Calculated properties

Q: What does PET-OMAD-S (machine-learned potential) give for Al3BP3As (#25)?
A: The atomic volume is 19 Å3/atom.